Within r2SCAN, ThK$_2$Cs$_3$P$_3$ (C2/m, #12) is found to have an enthalpy of formation of -0.70 eV atom⁻¹.